Calculated properties

- TiHfCN [P4/mmm], +0.5% biaxial strain in the (001) plane: DFT-r2SCAN density of states within about 0.2 eV of the Fermi level 0.279 states/eV per atom, mean Fermi velocity 7.029 10⁵ m/s
- YHgV3O8 [Cmc2_1, No. 36]: PBE+U lattice constant a 6.138 Å, lattice constant b 10.61 Å, lattice constant c 10.38 Å
- ScFe5 [P6/mmm, No. 191]: DFT-r2SCAN magnetic moment 1.9 μB/atom
- CdZnSi2Se6 [R3, No. 146]: DFT-PBE (remark: doubtful) hole mass (harmonic mean over directions) 0.454 m_e
- HfSiC2 [Cm, No. 8]: PET-OMAD-S (machine-learned potential) bulk modulus 162 GPa
- Cu2InGaO4 [P-3m1, No. 164]: SevenNet-l3i5+D3(BJ) (machine-learned potential) (remark: without LO-TO splitting) highest zone-center phonon 713 cm-1
- CsSrF3 (cesium strontium trifluoride) [Pm-3m, No. 221]: DFT-PBEsol (remark: doubtful) hole mass (harmonic mean over directions) 1.531 m_e
- InSbTe3 [Cc, No. 9]: DFT-PBE density 5.344 g/cm³, mean distance to the nearest neighbour 2.839 Å, lattice constant a 11.97 Å, lattice constant b 8.166 Å, lattice constant c 8.135 Å, β of the conventional cell 104.5 °
- KScPb2O6 [Amm2]: PW91 (remark: doubtful: it includes the strain energy of another functional's geometry) formation energy -1.4 eV/atom
- HgSnSeTe [P-6m2, No. 187]: rev-vdW-DF2 volume 32 Å³/atom
- Heusler Co2VSi: DFT (LDA) density of states within about 0.2 eV of the Fermi level 1.223 states/eV per atom, largest spin moment on one atom 0.729 μB
- TiTaGe2 [Pmm2, No. 25], +2% (100) biaxial strain, out-of-plane dimension fixed: DFT-PBEsol calculated band gap 0.0 eV